Calculated properties

(100) Al2PdTi3 surface (Cmmm), 9.5 Å thick
functional: HSE06
density of states within about 0.2 eV of the Fermi level: 0.801 states/eV per atom

Zn3RhCa3 (P-1), substitutional zirconium on the calcium site (8-fold site), 1 out of 12
functional: EV93
density of states within about 0.4 eV of the Fermi level: 0.606 states/eV per atom